- PtPdZn2 intermetallic (Pmmm): PET-OMAD-S (machine-learned potential) lowest optical phonon at the zone centre (negative if imaginary) 92.45 cm⁻¹